First-principles data

| Formula | Space group | System | Functional | Remark | Result |
|---|---|---|---|---|---|
| Mg2GaAl2 | P2/m | - | TM | - | computed bandgap 0.0 eV |
| Sn2SeTe | Pmn21 | - | DFT-r2SCAN | - | directional harmonic mean hole mass ⟨1/m_h*⟩⁻¹ 0.194 m_e |
| NbCoMnSi2 | I-4m2 | - | MACE-MPA-0 (machine-learned potential) | not the ground state | mean atomic volume 13 Å^3/atom |
| CuFe2Ca2 | Immm | - | DFT-PBEsol | not the ground state | ρ_calc 4.436 g/cm^3; average nearest-neighbor distance ⟨d_NN⟩ 2.594 angstrom; unit-cell parameter a 4.376 angstrom; cell parameter along the b axis 4.696 angstrom; lattice constant c 9.304 angstrom; average nearest-neighbor distance at the 4-coordinate Fe site 2.411 angstrom |
| TlSr3 | P4/mmm | - | DFT-HSE06 | - | computed bandgap 0.0 eV |
| alpha-KrF2 | I4/mmm | at 0.5 GPa | HSE06+D3 | - | ΔV/V -4.678 % |
| Ir7Sn | Fm-3m | - | PET-MAD-S 1.6 (machine-learned potential) | - | mean atomic volume 15 Å^3/atom |
| Cu2Ag2EuLaGe4 | C222 | on the lattice of SrEuAg2Cu2Ge4 | DFT-HSE06 | - | density of states within about 0.2 eV of the Fermi energy 0.236 states/eV per atom; spin polarization near the Fermi level 5.07 %; maximum site-projected spin moment 6.941 μB |